Computed values

HSE06 predicts that an added F atom (bonded to 2 Si at 1.69 to 1.84 Å with an angle of 167°; 1.0 Å into the amorphous SiO2 from the interface at the Si face (0001) of 4H-SiC) at an O vacancy with added F (charge +1; 0.9 Å into the amorphous SiO2 from the interface at the Si face (0001) of 4H-SiC) in a stack of SiO2 on the polar faces of 4H-SiC (remark: one small model of the interface) has an IAO partial charge on F in the ground state of -0.45 e.
HSE06 predicts that an added F atom (bonded to 1 Ge at 1.76 Å; 0.2 Å into the amorphous SiO2 from the interface) at a Ge dangling bond (backed by two Si and one Ge) with added F (charge 0; 0.6 Å into the Si0.25Ge0.75 from the interface) in a stack of relaxed-Si₀.₂₅Ge₀.₇₅(001)/SiO₂ heterostructure (remark: one small model of the interface; the alloy is an ordered stand-in) has an IAO partial charge on F in the ground state of -0.53 e.